{"formula": "LuAl3", "sg": "Pm-3m", "case": "C_i-V_Al pair", "xc": "RPBE", "remark": "not checked against measurements", "formation energy relative to that of C's most stable site (extreme Al-rich limit, where a native defect costs no energy) [eV]": 1.36, "formation energy relative to that of C's most stable site (extreme Lu-rich limit, where a native defect costs no energy) [eV]": 0.53, "formation energy relative to that of C's most stable site (chemical potentials midway between their two extremes) [eV]": 0.94}